First-principles data

## Co₃Pt₂PdNi₂ (Pmmm, orthorhombic)
DFT (LDA) results
magnetic moment: 1.02 μB per atom

## SrBiFeSnO6 (R3), on the lattice of SrBiFeTiO6
DFT-HSE06 results
mean distance to the nearest neighbour: 2.075 Å
mean distance from the Sn site to its 6 nearest neighbours: 2.038 Å

## Ru₄Fe₂NiAl₇ (C2/m, monoclinic)
PET-OMat-S (machine-learned potential) results
volume: 13.0 Å³ per atom

## LiTaTe2 (P63/mmc)
WC results
formation energy: -0.57 eV per atom